Computed values

According to PBEsol+SOC, Ti$_{2}$Mn$_{2}$VNiAl$_{2}$ in P$\bar{4}$m2 (remark: doubtful) has a density of states within about 0.2 eV of the Fermi level of 1.398 states/eV per atom, a largest spin moment on one atom of 2.167 μB and a largest orbital moment on one atom, in size of 0.044 μB. According to MACE-MPA-0 (machine-learned potential), Ni$_{3}$Ag$_{2}$Cu$_{2}$ in C2/m has a lowest optical phonon at the zone centre (negative if imaginary) of 74.35 cm⁻¹. At the TM level, Nb$_{10}$Sn$_{7}$ in P$\bar{3}$1m shows a calculated band gap of 0.00 eV. At the PBEsol+DMFT level, LaY$_{2}$Co$_{4}$Ga$_{2}$ in C2/m (under uniaxial strain of +2.25% in the [001] direction) shows a largest lasting moment of a d shell in the paramagnet of 0.435 μB, a largest instantaneous moment of a d shell of 1.502 μB and a mass enhancement of the quasiparticles of 1.558. According to r2SCAN, SrLa$_{2}$HfO$_{6}$ in R$\bar{3}$ has a density of 6.727 g/cm³, a mean distance to the nearest neighbour of 2.179 Å, a lattice constant a of 6.125 Å, a lattice constant c of 14.59 Å and a mean distance from the Hf site to its 6 nearest neighbours of 2.086 Å. At the MS-PBEl level, V$_{2}$Ta$_{4}$C$_{3}$N$_{3}$ in P3m1 shows a volume of 10.4 Å³/atom. According to PBEsol, CsKMoBr$_{6}$ in F$\bar{4}$3m has an elastic constant C44 of 8.66 GPa, a largest spin moment on one atom of 1.389 μB, a Poisson's ratio (Hill average) of 0.303, a longitudinal speed of sound in a polycrystal of 2.225 km/s, a transverse speed of sound in a polycrystal of 1.182 km/s and an elastic Debye temperature of 124.3 K. At the PBEsol+DMFT level, Ru$_{3}$Ir$_{2}$NiAl$_{2}$ in P4/mmm shows a largest lasting moment of a d shell in the paramagnet of 0.141 μB, a largest instantaneous moment of a d shell of 1.586 μB and a mass enhancement of the quasiparticles of 1.130. According to HSE06+D3, zinc indium selenide (ZnIn$_{2}$Se$_{4}$) in R3m ((0001) biaxial strain, ε = +1%) has a strain normal to the (0001) plane of -0.552 %. According to MACE-MPA-0 (machine-learned potential), SrPd4O8 in R-3m has a lowest optical phonon at the zone centre (negative if imaginary) of 75.86 cm⁻¹. According to MACE-MPA-0 (machine-learned potential), Co$_{2}$NiCu$_{4}$ in P1 (remark: without LO-TO splitting) has a top optical phonon of 231 cm-1. At the PBEsol level, Zr$_{2}$Au$_{4}$Cd$_{3}$ in P$\bar{3}$m1 shows an elastic constant C33 of 195.8 GPa, an elastic constant C44 of 28.94 GPa, a Poisson's ratio (Hill average) of 0.383, a longitudinal speed of sound in a polycrystal of 3.669 km/s, a transverse speed of sound in a polycrystal of 1.598 km/s and an elastic Debye temperature of 201.9 K. According to r2SCAN, Ca$_{7}$In$_{3}$O$_{2}$ in Cmmm (P = 1 GPa) has a density of states within about 0.4 eV of the Fermi level of 0.297 states/eV per atom. At the LDA level, TcPdO$_{4}$ in P2$_{1}$/c (+3% equibiaxial strain in (001), other strain components zero) shows a calculated band gap of 0.00 eV. According to PET-MAD-S 1.6 (machine-learned potential), RaAg$_{2}$SiS$_{4}$ in I222 (remark: doubtful: it relaxed to a cell whose proportions differ from the given one's by over 8%) has an energy of formation of -1.07 eV/atom. At the r2SCAN+D3(BJ) level, Ge$_{6}$H$_{12}$N$_{3}$OP in R3m shows an energy of formation of -0.02 eV/atom.